compound; case; method; remark; surface stress f along the 5.75 Å cell axis (f > 0 for tension) [N/m]; τ_⊥ (surface stress normal to the 5.75 Å cell edge, tension positive) [N/m]; magnitude of the surface shear stress along the 5.75 Å cell edge [N/m]
free-standing rutile (P42/mnm) GeO2(110) slab with 4 cation layers; (2×1) surface cell, 2 × (O → NH) substitution per face per 36 Å²; r2SCAN+rVV10; not checked against measurements; 1.95; -0.83; 0.07